* Sr2SeI2 (R-3m): BEEF-vdW formation energy -2.03 eV per atom